Computed values

HSE06 hybrid DFT run on BaMnWO6 (space group P312, no. 149), (11-20)-oriented surface, 7.6 Å thick film finished: net moment = 0.33 μB per atom